DFT results

hydroxylated monoclinic HfO2(001) slab carrying 7.6 bridging OH groups per square nanometer, band of the O-H stretch of hydrogen-bonded OH bonded to two Hf (the 2nd highest in wavenumber of 3 such; one mode per cell) at the reacting site before the step O-H* + (O)2HfCl2* → (O)3HfCl* + HCl (earlier: HfCl4 binds at O-H and loses Cl as HCl, then the grafted group loses Cl as HCl to another O-H; one surface proton had also moved), supercell cross-section 1.1 nm²
functional: rev-vdW-DF2
⟨d⟩ of the stretching bonds: 1.001 Å

hexagonal indium monophosphide (P63mc, hexagonal), (10-10) face, hexagonal wurtzite, slab model 18.0 Å thick, atomic positions relaxed in the 1×1 surface unit cell, split between atomic planes spaced 2.41 Å, each surface exposing both indium and phosphorus
functional: r2SCAN
remark: may be a surface state
E_vac − E_HOMO: 5.34 eV

tetragonal germanium(IV) oxide, Ga atom occupying a Ge lattice site adjacent to an O monovacancy, charge 0, spin 1/2, about Cs symmetry, nucleus: O with 3 Ge at 1.87 to 1.93 Å, 1.93 Å from the atom with the most spin, mean of 2 alike
functional: r2SCAN on HSE06 geometries
remark: this charge is never the stable one
¹⁷O nuclear quadrupole coupling e²Qq/h: 7.75 MHz
net spin within the atom's Voronoi cell: 0.057 electrons

bare Al(111), ordered monolayer of the sulfonic acid C4H10O3S (R-SO3H → RSO3* + ½ H2, R = butyl), 3.63 molecules per nm², 1 per cell
functional: optB88-vdW on rev-vdW-DF2 geometries
remark: not checked against measurements; a thicker slab binds a little more weakly
average reaction energy per adsorbate (uncoated surface and gas as reference, negative = favourable): -2.70 eV

reaction AlH2(iPr-amd)* → AlH2* + iPr-amd* on Co(0001), iPr-amd: N,N'-diisopropylacetamidinate
functional: rev-vdW-DF2
remark: this method missed its lab check; only an estimate, as no saddle converged; a reactant or product has no intact minimum; further bonds break past the saddle
activation energy from the adsorbed reactant: 1.30 eV
apparent activation barrier, referenced to the gas-phase reactant: -0.84 eV

the second transition state in the aqueous oxidation of the In-Sb bond of InCl2(H2O)-SbH2 (a cluster model of InSb) by Br2, 3 further explicit waters, etchant at 1 mol/L, multistep oxidation; at this point: In-Sb breaks
functional: B3LYP-D4/C-PCM
remark: the vibrations don't confirm a saddle
In–Sb distance to the leaving group: 3.264 Å
imag. freq. (abs. value): 23 1/cm

reconstructed amorphous Al2O3 with OH, then OH replaced by Cl at 5.4 per nm², recoil ejection of AlCl from the surface, kick along the outward normal to the group fragment of 1 Al and 1 Cl as a whole with ligands that it shared with its neighbours, which has 3 Al-O and 1 Cl-Al bonds to the surface and whose Al lies 3.80 Å below the highest atom, 1.11 nm² cell at 0 K
functional: r2SCAN
remark: a learned potential made the glass
mean length of its Al-O bonds to the surface before the kick: 1.76 Å
bond length d_Cl–Al to the substrate before the impulse: 2.58 Å
Al-Cl interatomic distance within the group, before the kick: 2.17 Å
net Bader (AIM) charge on the group in the pre-recoil state: 1.65 e
pre-recoil Bader charge Q_B of the Al that receives the kick: 2.46 e
mean Bader charge on the bonded Al neighbors before the kick: 2.47 e

wurtzite beryllium monoxide, F atom occupying an O lattice site, net magnetization 0 μB (q = +1), 1 μB (q = 0)
functional: HSE06
remark: one charge is never the lowest (negative U)
(0/+) thermodynamic transition level above the valence band edge: 8.21 eV
(0/+) thermodynamic transition level below the conduction band edge: 1.35 eV

HCHO* → CH2* + O* on Ir(111) at a MeCp precoverage of 1.9 nm⁻², cell cross-section 1.61 nm^2
functional: RPBE//rev-vdW-DF2
remark: an adsorbed state may be short-lived
transition-state energy relative to the separately adsorbed products: 1.08 eV

a-InGaZnO4 surface at a coverage of 6.9 OH/nm², band of the C-C stretch of CH3 bonded to C (mixed with the skeletal bend at SiH2 bonded to N and O; bend of OH bonded to Ga and In; the 3rd highest in wavenumber of 3 such; one mode per cell) at the reacting site before the step O-H* + O-SiH2(NHtBu)* → (O)2SiH2* + tBuNH2 (earlier: SiH2(NHtBu)2 binds at O-H and loses NHtBu as tBuNH2), supercell cross-section 1.2 nm²
functional: PBEsol
remark: one small patch, and a learned potential made the glass
⟨d⟩ of the stretching bonds: 1.527 Å

cubic boron monoarsenide (F-43m, cubic), C atom occupying an As lattice site adjacent to the H interstitial, trigonal C_3v center, charge q = -1
functional: HSE06 at r2SCAN's lattice
remark: further local modes may be missing
length of the H–B bond at the defect center in a supercell of 64 lattice sites with single-k-point sampling: 1.210 Å
mean bond length d_C–B from the defect C to its 3 nearest B atoms (64-atom host supercell, 1×1×1 k-mesh): 1.641 Å

PtAl2 (Fm-3m), free-standing 0.42 nm thick (110) film, 2 atomic layers, 300 K, current along [1-10]
functional: PBEsol on rescaled r2SCAN geometries
remark: not checked against measurements
conductance per unit width in the ballistic limit: 5.76 G₀/nm
specific ballistic conductance G_b/A: 1.07 ×10¹⁵ S/m²
conductance per unit cross section relative to bulk in the ballistic limit: 1.20
conductivity relative to bulk at the same constant relaxation time: 0.821

tetragonal perovskite lead(II) titanate, Mn atom occupying a Ti lattice site
functional: HSE06
d_NN(Mn–O) at q = -3: 2.02 Å
distance of the Mn atom from the lattice site, charge -3: 0.18 Å

reactant complex of the gas-phase protolysis Co(Me-amd)2 + HCl → Co(Me-amd)Cl + HMe-amd, quartet; HMe-amd: N,N'-dimethylacetamidine, Me-amd: N,N'-dimethylacetamidinate
functional: ωB97X-D3(BJ)
Co–N distance (bond broken in the reaction): 2.04 Å
Mayer bond order of the reaction's scissile Co–N bond: 0.95
H–Cl distance (bond broken in the reaction): 1.37 Å
Mayer bond order of the reaction's scissile H–Cl bond: 0.83
Co–Cl distance (bond formed in the reaction): 3.59 Å
Mayer bond order of the new Co–Cl bond made by the reaction: 0.04

RuF5 + SiF2 → Ru(SiF3)F4 (insertion, gas phase)
functional: PBE0-D3(BJ)//ωB97X-D3(BJ)
remark: the same calculation in ωB97M-V missed its lab check on transition metals' reaction enthalpies; a species has a lower, rearranged form
heat of reaction ΔH at 298 K: -412.4 kJ mol⁻¹

H-covered In0.5Ga0.5P(001)-2×2, reaction Ga(C2H5)3(g) + H* → Ga(C2H5)2* + C2H6(g) (exchange with a surface group; the molecule's C atom bonds to the surface group's H atom, and the rest of the molecule stays on the surface) at a surface P atom, one H on each dimer, 1.28 nm² cell
functional: ωB97M-V//r2SCAN+rVV10
remark: not checked against measurements; one random arrangement of the alloy
energy barrier measured from the adsorbed state: 1.27 eV
TS energy vs. separated reactants: -0.10 eV
barrier for the back reaction of the adsorbed products: 1.50 eV
overall barrier height, largest energy difference between any state and a later, higher one, counting desorption: 1.27 eV